Calculated properties

1. Bi2 cluster on Rh(111), most favorable lying-down configuration: GGA-PBEsol min. d(Bi–Bi), intracluster 3.46 Å, distance to the nearest surface Rh atom 2.64 Å, Bader net charge on the supported cluster (positive = electron-deficient) 0.86 e, net spin magnetisation of the cluster by Hirshfeld partitioning 0.0 μB, cluster–substrate binding energy excluding the relaxation of the detached cluster (positive = bound) 7.92 eV